Simulation summary

InS, sheet | MACE-MPA-0+D3(BJ) (machine-learned potential) | E_f: -0.55 eV per atom